formula; method; remark; rate constant k(25 °C) per path for hops along the step's lower edge [s⁻¹]; rate constant k(100 °C) per path for hops along the step's lower edge [s⁻¹]; rate constant k(250 °C) per path for hops along the step's lower edge [s⁻¹]; rate constant k(400 °C) per path for hops along the step's lower edge [s⁻¹]
a single In adatom at an A step (with a square microfacet) of Ru(0001); transition-state theory on RPBE with PBEsol's prefactor; the same calculation in r2SCAN+rVV10 missed its lab check on barriers; 7.5e+06; 9.7e+07; 1.8e+09; 9e+09
lone Pd adatom on stepped Rh(111) at the B step (triangular microfacet); transition-state theory on r2SCAN+rVV10 with PBEsol's prefactor; "this method missed its lab check on barriers; the slab's magnetism may be an artefact"; 320; 29000; 5.1e+06; 8.9e+07